First-principles data

Ba3Ge8Si4O27 (No. 5); HSE; theoretical smallest direct gap: 5.54 eV; bandgap calculated with spin–orbit coupling (SOC): 5.54 eV; density: 4.73 g/cc; ΔE vs. competing phases: 9 meV atom⁻¹
ZnHfO3 (No. 148); HSE06+D3; theoretical smallest direct gap: 6.11 eV; density: 8.54 g/cc